amorphous In-Zn-O with In:Zn = 1:1, In atom (with a share of the trapped electrons; neighbours O at 2.12, 2.22, 2.29 and 2.38 Å; nearest metal Zn at 2.84 Å; 1.95 Å from the defect) at an O vacancy with one H 3.6 Å away (charge -1; as H on metal; the missing O was bonded to 1 In and 3 Zn; the metals nearest to the vacant site are In at 2.0 Å, Zn at 2.1 Å, In at 2.4 Å, In at 2.6 Å and Zn at 3.1 Å)
functional: r2SCAN
remark: not checked against measurements; a learned potential made the glass; it may ionize in a larger cell; metals trap two of the electrons, and in HSE06 such forms are almost never as stable as charge +1; without the cell's charged background, about 0.2 eV higher per unit of positive charge; with the core hole its sign may differ
initial-state ΔBE(In 1s) vs. the In mean in the defect-free film: 0.28 eV
ΔE$_{B}$(In 1s, initial state) with respect to the same site in the defect-free cell: -0.09 eV

amorphous In-Ga oxide (In:Ga = 3:1), In atom (bonded to 6 O; 3.06 Å from the defect) at interstitial H (charge +1; as a hydroxyl; nearest metals Ga at 2.5 Å, In at 2.6 Å, In at 2.9 Å, In at 3.0 Å and In at 3.1 Å)
functional: r2SCAN
remark: not checked against measurements; a learned potential made the glass; without the cell's charged background, about 0.2 eV higher per unit of positive charge; with the core hole its sign may differ
initial-state ΔBE(In 1s) vs. the In mean in the defect-free film: -0.51 eV
ΔE$_{B}$(In 1s, initial state) with respect to the same site in the defect-free cell: 0.08 eV

amorphous In2O3, In atom (bonded to 6 O; 3.86 Å from the defect) at interstitial H (charge -1; as H on metal; nearest metals In at 1.7 Å, In at 3.1 Å, In at 3.1 Å, In at 3.2 Å and In at 3.5 Å)
functional: r2SCAN
remark: not checked against measurements; a learned potential made the glass; usually not the lowest form at this charge; includes a lasting rearrangement of the glass; without the cell's charged background, about 0.2 eV higher per unit of positive charge; with the core hole its sign may differ
initial-state ΔBE(In 1s) vs. the In mean in the defect-free film: -0.11 eV
ΔE$_{B}$(In 1s, initial state) with respect to the same site in the defect-free cell: 0.10 eV

amorphous InGaZnO$_{4}$ generated with a cooling rate of 3 K/ps, In atom (bonded to 6 O; 3.61 Å from the defect) at an O vacancy holding two H (charge 0; as two H on metals; the missing O was bonded to 2 In and 2 Zn; nearest metals In at 2.0 Å, Zn at 2.0 Å, Zn at 2.2 Å, In at 2.7 Å and Ga at 3.3 Å)
functional: r2SCAN
remark: not checked against measurements; a learned potential made the glass; with the core hole its sign may differ
initial-state ΔBE(In 1s) vs. the In mean in the defect-free film: -0.40 eV
ΔE$_{B}$(In 1s, initial state) with respect to the same site in the defect-free cell: 0.04 eV

amorphous In-Zn-O with In:Zn = 5:1, In atom (bonded to 6 O; 3.02 Å from the defect) at an O vacancy holding two H (charge 0; as two H on metals; the missing O was bonded to 3 In; nearest metals In at 1.8 Å, In at 2.2 Å, In at 2.3 Å, In at 3.1 Å and In at 3.3 Å)
functional: r2SCAN
remark: not checked against measurements; a learned potential made the glass; includes a lasting rearrangement of the glass; with the core hole its sign may differ
initial-state ΔBE(In 1s) vs. the In mean in the defect-free film: -0.12 eV
ΔE$_{B}$(In 1s, initial state) with respect to the same site in the defect-free cell: -0.07 eV

amorphous In-Ga-Zn oxide (In:Ga:Zn = 3:2:1), In atom (bonded to 6 O; 3.02 Å from the defect) at interstitial H (charge -1; as a hydroxyl; nearest metals Ga at 2.3 Å, In at 2.5 Å, Ga at 2.5 Å, In at 2.6 Å and In at 2.9 Å)
functional: r2SCAN
remark: not checked against measurements; a learned potential made the glass; metals trap two of the electrons, and in HSE06 such forms are almost never as stable as charge +1; includes a lasting rearrangement of the glass; without the cell's charged background, about 0.2 eV higher per unit of positive charge; with the core hole its sign may differ
initial-state ΔBE(In 1s) vs. the In mean in the defect-free film: -0.09 eV
ΔE$_{B}$(In 1s, initial state) with respect to the same site in the defect-free cell: 0.16 eV

In-Ga-Zn oxide (amorphous, 10:1:1 metal atomic ratio), In atom (bonded to 5 O and 1 H; to 6 O without the defect; 2.16 Å from the defect) at an O vacancy holding one H (charge +1; as H on metal; the missing O was bonded to 2 In and 1 Ga; nearest metals In at 1.8 Å, In at 2.2 Å, Ga at 2.8 Å, In at 3.2 Å and In at 3.6 Å)
functional: r2SCAN
remark: not checked against measurements; a learned potential made the glass; without the cell's charged background, about 0.2 eV higher per unit of positive charge; with the core hole its sign may differ
initial-state ΔBE(In 1s) vs. the In mean in the defect-free film: 0.24 eV
ΔE$_{B}$(In 1s, initial state) with respect to the same site in the defect-free cell: 0.19 eV